First-principles data

WC gives GeMg<sub>4</sub>O<sub>5</sub> [I4/mmm] (at 5 GPa) a calculated band gap of 0.0 eV.
r2SCAN+D3(BJ) gives PS<sub>3</sub>F [Pc] a calculated band gap of 2.4 eV.
DFT (LDA) predicts that Zn<sub>3</sub>Hg<sub>2</sub>Se<sub>4</sub>Te [R3m] (at 2 GPa) has a calculated band gap of 0.0 eV.
DFT-HSE06 predicts that AuKRbP [P2<sub>1</sub>/m] has a calculated band gap of 1.5 eV.